DFT results

Q: What does r2SCAN+rVV10 give for C10H11NOS [P-1, #2]?
A: The number of 2p electrons per nitrogen atom in filled states is 3.3, the occupied N 2p band center relative to the valence band maximum is -4.72 eV, the number of 3p electrons per sulfur atom in filled states is 3.8 and the occupied S 3p band center relative to the valence band maximum is -3.20 eV.

Q: What does r2SCAN give for Al1 Rh4 Ti2 Y1 [R-3m, #166]?
A: The number of 4d electrons per yttrium atom in filled states is 2.1, the occupied Y 4d band center relative to the Fermi level is -2.37 eV, the number of 3d electrons per titanium atom in filled states is 2.7, the occupied Ti 3d band center relative to the Fermi level is -2.50 eV, the number of 4d electrons per rhodium atom in filled states is 8.4 and the occupied Rh 4d band center relative to the Fermi level is -3.03 eV.

Task: estimate the r2SCAN+rVV10 result for Au6 Ba1 Bi2 [Immm, #71].
Answer: number of 6p electrons per bismuth atom in filled states 3.4 and occupied Bi 6p band center relative to the Fermi level -3.40 eV

Q: What does r2SCAN give for S2 Sn1 Y3 [Immm, #71]?
A: The number of 4d electrons per yttrium atom in filled states is 2.0, the number of 5s electrons per tin atom in filled states is 1.3, the occupied Sn 5s band center relative to the Fermi level is -7.73 eV, the number of 5p electrons per tin atom in filled states is 3.2, the occupied Sn 5p band center relative to the Fermi level is -2.01 eV and the number of 3p electrons per sulfur atom in filled states is 4.7.